Calculated properties

Q: What does r2SCAN give for kyanite (Al2SiO5) (300 K)?
A: The 100 × F_cubic/F_harmonic at classical thermal displacements is 11, the percentage of the inverse lifetime of heat-carrying phonons due to four-phonon collisions is 2 and the 100 × κC/(κP + κC) is 4.

Q: What does r2SCAN give for monoclinic KLa2TaO6 [C2/m] (300 K)?
A: The 100 × F_cubic/F_harmonic at classical thermal displacements is 15, the percentage of the inverse lifetime of heat-carrying phonons due to four-phonon collisions is 4 and the 100 × κC/(κP + κC) is 10.

Q: What does r2SCAN give for cubic Mg2HfO4 [Fd-3m] (600 K)?
A: The 100 × F_cubic/F_harmonic at classical thermal displacements is 22, the percentage of the inverse lifetime of heat-carrying phonons due to four-phonon collisions is 7 and the 100 × κC/(κP + κC) is 10.

Q: What does r2SCAN+U give for rhombohedral VSiF6 [R-3] (300 K)?
A: The 100 × F_cubic/F_harmonic at classical thermal displacements is 14, the percentage of the inverse lifetime of heat-carrying phonons due to four-phonon collisions is 18 and the 100 × κC/(κP + κC) is 3.

Q: What does r2SCAN give for tetragonal BeZnGe2As4 [I-4] (600 K)?
A: The 100 × F_cubic/F_harmonic at classical thermal displacements is 22, the percentage of the inverse lifetime of heat-carrying phonons due to four-phonon collisions is 14 and the 100 × κC/(κP + κC) is 1.

Task: estimate the r2SCAN result for rhombohedral Zn2SeS [R3m] (600 K).
Answer: 100 × F_cubic/F_harmonic at classical thermal displacements 28, percentage of the inverse lifetime of heat-carrying phonons due to four-phonon collisions 23 and 100 × κC/(κP + κC) 2

Q: What does r2SCAN give for trigonal LaGeSbO6 [P312] (300 K)?
A: The 100 × F_cubic/F_harmonic at classical thermal displacements is 13, the percentage of the inverse lifetime of heat-carrying phonons due to four-phonon collisions is 4 and the 100 × κC/(κP + κC) is 2.

Task: estimate the r2SCAN+U result for tetragonal SrNi2V2O8 [I41cd] (600 K).
Answer: 100 × F_cubic/F_harmonic at classical thermal displacements 21, percentage of the inverse lifetime of heat-carrying phonons due to four-phonon collisions 16 and 100 × κC/(κP + κC) 56

Task: estimate the r2SCAN result for layered perovskite LiLaTiO4 (600 K).
Answer: 100 × F_cubic/F_harmonic at classical thermal displacements 20, percentage of the inverse lifetime of heat-carrying phonons due to four-phonon collisions 15 and 100 × κC/(κP + κC) 28

Q: What does r2SCAN give for Y6MoO12 [R-3] (at 300 K)?
A: The 100 × F_cubic/F_harmonic at classical thermal displacements is 15, the percentage of the inverse lifetime of heat-carrying phonons due to four-phonon collisions is 10 and the 100 × κC/(κP + κC) is 15.

Q: What does r2SCAN give for cubic Ru2ZrSi [Fm-3m] (300 K)?
A: The 100 × F_cubic/F_harmonic at classical thermal displacements is 10, the percentage of the inverse lifetime of heat-carrying phonons due to four-phonon collisions is 6 and the 100 × κC/(κP + κC) is 1.

Q: What does r2SCAN give for tetragonal CaZr(AsO4)2 [I-4m2] (300 K)?
A: The 100 × F_cubic/F_harmonic at classical thermal displacements is 14, the percentage of the inverse lifetime of heat-carrying phonons due to four-phonon collisions is 6 and the 100 × κC/(κP + κC) is 4.